Computed values

Within r²SCAN, the Mg_Sc–H_i center in cubic Sc2O3 (charge 0, on the Sc site with 6 O at 2.08 to 2.16 Å) (remark: such values missed their lab check) is found to have an initial-state chemical shift of the oxygen 1s binding energy for one atom 1.4 Å from the centre of the defect, referenced to the perfect lattice of 1.08 eV, an initial-state chemical shift of the oxygen 1s binding energy for one atom 1.6 Å from the centre of the defect, referenced to the perfect lattice of 0.02 eV, an initial-state chemical shift of the oxygen 1s binding energy for one atom 2.5 Å from the centre of the defect, referenced to the perfect lattice of -0.34 eV, an O 1s binding energy shift from the defect-free crystal in the initial-state approximation, for one atom 2.6 Å from the defect centre (lower value of 2 site types at this distance) of -0.36 eV, an O 1s BE shift vs. defect-free bulk in the initial-state approximation (single atom 2.6 Å from the defect centre, higher-valued of 2 environments at this distance) of -0.20 eV and an initial-state chemical shift of the oxygen 1s binding energy for one atom 2.8 Å from the centre of the defect, referenced to the perfect lattice of -0.27 eV.
Ge on Si's site in Si2N2O in Cmc21 (charge -2) was studied in r²SCAN (remark: such values missed their lab check; metastable, as the same atoms form a lower defect), where its initial-state chemical shift of the oxygen 1s binding energy for one atom 1.7 Å from the centre of the defect, referenced to the perfect lattice equals -2.33 eV, its initial-state chemical shift of the N 1s binding energy with respect to the defect-free host, averaged over 2 atoms located 1.8 Å from the center of the defect equals -2.12 eV, its initial-state chemical shift of the nitrogen 1s binding energy for one atom 2.5 Å from the centre of the defect, referenced to the perfect lattice equals -3.93 eV, its initial-state chemical shift of the silicon 2p binding energy for one atom 2.8 Å from the centre of the defect, referenced to the perfect lattice equals -1.50 eV, its initial-state chemical shift of the silicon 2p binding energy for one atom 2.9 Å from the centre of the defect, referenced to the perfect lattice equals -1.44 eV and its initial-state chemical shift of the silicon 2p binding energy for one atom 3.0 Å from the centre of the defect, referenced to the perfect lattice equals -1.54 eV.
The N_O–H_i center in hafnon (HfSiO4) (charge +2) was studied in r²SCAN (remark: such values missed their lab check), where its initial-state chemical shift of the oxygen 1s binding energy for one atom 1.7 Å from the centre of the defect, referenced to the perfect lattice equals 3.68 eV, its initial-state chemical shift of the silicon 2p binding energy for one atom 2.0 Å from the centre of the defect, referenced to the perfect lattice equals 0.97 eV, its O 1s binding energy shift from the defect-free crystal in the initial-state approximation, for one atom 2.3 Å from the defect centre (lower value of 2 site types at this distance) equals 0.62 eV, its O 1s BE shift vs. defect-free bulk in the initial-state approximation (single atom 2.3 Å from the defect centre, higher-valued of 2 environments at this distance) equals 0.72 eV, its initial-state chemical shift of the oxygen 1s binding energy for one atom 2.5 Å from the centre of the defect, referenced to the perfect lattice equals 0.70 eV and its initial-state chemical shift of the oxygen 1s binding energy for one atom 2.6 Å from the centre of the defect, referenced to the perfect lattice equals 0.65 eV.
The F_O–La_Al center in alpha-Al2O3 in R-3c (charge +1) was studied in r²SCAN (remark: such values missed their lab check), where its initial-state chemical shift of the oxygen 1s binding energy for one atom 2.2 Å from the centre of the defect, referenced to the perfect lattice equals 0.12 eV, its O 1s binding energy shift from the defect-free crystal in the initial-state approximation, for one atom 2.3 Å from the defect centre (lower value of 2 site types at this distance) equals 0.03 eV, its initial-state ΔEB(O 1s) w.r.t. perfect crystal (avg. of 2 atoms at r = 2.3 Å from defect center, higher-valued of 2 site types at this r) equals 0.11 eV, its initial-state chemical shift of the oxygen 1s binding energy for one atom 2.6 Å from the centre of the defect, referenced to the perfect lattice equals 0.66 eV, its initial-state chemical shift of the oxygen 1s binding energy for one atom 3.2 Å from the centre of the defect, referenced to the perfect lattice equals 0.00 eV and its O 1s BE shift vs. the defect-free crystal in the initial-state approximation (single atom 3.4 Å from the defect centre, 3rd highest in value of 3 environments at this distance) equals 0.34 eV.
Within r²SCAN, the Sc_Zr–H_i center in monoclinic ZrO2 in P2_1/c (charge 0) (remark: such values missed their lab check) is found to have an O 1s binding energy shift from the defect-free crystal in the initial-state approximation, for one atom 3.1 Å from the defect centre (lower value of 2 site types at this distance) of -0.16 eV, an O 1s BE shift vs. defect-free bulk in the initial-state approximation (single atom 3.1 Å from the defect centre, higher-valued of 2 environments at this distance) of 0.05 eV, an initial-state chemical shift of the oxygen 1s binding energy for one atom 3.2 Å from the centre of the defect, referenced to the perfect lattice of 0.00 eV, an initial-state chemical shift of the oxygen 1s binding energy for one atom 3.6 Å from the centre of the defect, referenced to the perfect lattice of 0.02 eV, an initial-state chemical shift of the oxygen 1s binding energy for one atom 3.7 Å from the centre of the defect, referenced to the perfect lattice of 0.04 eV and an initial-state chemical shift of the oxygen 1s binding energy for one atom 5.3 Å from the centre of the defect, referenced to the perfect lattice of 0.16 eV.